DFT results

We ran HSE06 on substitutional C adjacent to substitutional S in Ge (germanium) (at the measured lattice, charge +1, spin 1/2, about C3v symmetry, nucleus: Ge with 1 C at 2.00 Å and 3 Ge at 2.46 to 2.50 Å, 2.0 Å from the atom with the most spin, mean of 3 alike) (remark: the isotropic part lacks core polarization) and found that its ⁷³Ge isotropic HF parameter a is 12.5 MHz and its uniaxial part (A∥ − A$_{iso}$)/2 of the Ge-73 hyperfine tensor is -0.54 MHz.